{"compound": "tetragonal Gd3 O1 Zr1", "space_group": "#115", "method": "HSE06", "B0 [GPa]": 64}